Simulation summary

Q: What does r2SCAN+rVV10 give for ZrNbSe₃Te (Pm) (+1.5% biaxial strain in the (001) plane)?
A: The longest distance from Te to its first shell of neighbours is 2.902 Å and the strain normal to the (001) plane is -0.765 %.

Task: estimate the MACE-MPA-0+D3(BJ) (machine-learned potential) result for CdHg₂Zn₂Se₅ (R3m) (remark: without LO-TO splitting).
Answer: highest zone-center phonon frequency 219 cm⁻¹